diamond (C), S(C)–Cᵢ pair, charge state +2, C1 symmetry / PBEsol at r2SCAN's lattice / length of the defect's shortest C-C bond: 1.309 Å